| Crystal | System | Theory | Remark | ΔE_seg, most stable site, referenced to the like site in bulk TiSi2 (negative for binding) [eV] |
|---|---|---|---|---|
| C54 TiSi2 (131) twin boundary with interstitial carbon | 1.37 solute atoms per square nanometre, a-axis shortest, c-axis longest | RPBE | not checked against measurements | -1.25 |